Calculated properties

We ran HSE06 on a Pt atom occupying an Al lattice site in wurtzite AlN (charge 0, spin 3/2, about C3v symmetry, nucleus: N with 3 Al at 1.87 Å and 1 Pt at 2.10 Å, 2.1 Å from the atom with the most spin) and found that its p-projected spin magnetization within the atom's PAW sphere is 0.163 electrons.
When the complex formed by a Ca atom occupying a Hf lattice site and a N atom occupying an O lattice site in baddeleyite-type HfO₂ (charge 0, spin 1/2, on the O site with 3 Hf at a mean 2.08 Å, about C1 symmetry, nucleus: O with 3 Hf at 2.02 to 2.12 Å, 2.61 Å from the atom with the most spin) is calculated with HSE06, the p-projected spin magnetization within the atom's PAW sphere is 0.011 electrons.
We ran HSE06 on the complex formed by a Hf atom occupying a La lattice site and a native O interstitial in hexagonal La₂O₃ (charge +2, spin 1/2, about C1 symmetry, nucleus: O with 1 Hf at 2.05 Å and 3 La at 2.43 to 3.03 Å, 2.43 Å from the atom with the most spin) and found that its p-projected spin magnetization within the atom's PAW sphere is 0.222 electrons.
When an Os atom occupying a Ga lattice site in wurtzite GaN in #186 (charge +3, spin 1, about C3v symmetry, nucleus: N with 1 Os at 1.88 Å and 3 Ga at 2.08 Å, 1.88 Å from the atom with the most spin) is calculated with HSE06, the p-projected spin magnetization within the atom's PAW sphere is 0.101 electrons.
We ran HSE06 on the complex formed by a B atom occupying a Mg lattice site and a Sc atom occupying a Mg lattice site in B1 MgO (charge +1, spin 1/2, about Cs symmetry, nucleus: O with 1 B at 1.54 Å and 5 Mg at 2.10 to 2.38 Å, 1.54 Å from the atom with the most spin) and found that its p-projected spin magnetization within the atom's PAW sphere is 0.023 electrons.
When the complex formed by a N atom occupying an O lattice site and a H interstitial defect in theta-Al₂O₃ (charge -1, spin 1/2, on the O site with 3 Al at a mean 1.83 Å, about Cs symmetry, nucleus: O with 3 Al at 1.78 Å, 2.93 Å from the atom with the most spin) is calculated with HSE06 (remark: this charge is never the stable one), the p-projected spin magnetization within the atom's PAW sphere is 0.039 electrons.
We ran HSE06 on the complex formed by a La atom occupying a Hf lattice site and a vacant O site in hafnon (HfSiO₄) (charge 0, spin 1/2, about Cs symmetry, nucleus: O with 1 Si at 1.61 Å, 1 Hf at 2.16 Å and 1 La at 2.31 Å, 5.65 Å from the atom with the most spin) (remark: this charge is never the stable one) and found that its p-projected spin magnetization within the atom's PAW sphere is 0.004 electrons.
When the complex formed by an Al atom occupying a Zr lattice site and a Ti atom occupying a Hf lattice site in ordered Hf₀.₅Zr₀.₅O₂ in #7 (polar orthorhombic phase, Hf and Zr in alternate (001) planes, charge 0, spin 1/2, about C1 symmetry, nucleus: O with 1 Al at 1.98 Å, 1 Zr at 2.03 Å and 1 Hf at 2.14 Å, 2.47 Å from the atom with the most spin) is calculated with HSE06 (remark: a lower, rearranged state exists), the p-projected spin magnetization within the atom's PAW sphere is 0.078 electrons.